{"compound": "ordered Cs₁.₅K₁.₅H₂F", "space_group": "C2", "method": "DFT-HSE06", "remark": "doubtful: the cell and its end members may not have kept one structure", "alloy formation enthalpy from the Immm parent compounds K₃H₂F and Cs₃H₂F [meV per atom]": 21.60}